Computed values

With HSE06, we obtain for the O-site Cl dopant in a-InGaZnO4 (original O-site coordination: 1 Ga + 3 In at 1.83, 2.11, 2.18 and 2.27 Å, respectively) (remark: a learned potential made the glass; not checked against measurements; one site in one model; a lower form of another sort isn't counted) a Fermi level, counted upwards from the conduction band minimum, at which the ion takes two electrons and parts into a neutral O vacancy and a distant ion (charge +1) of -0.39 eV.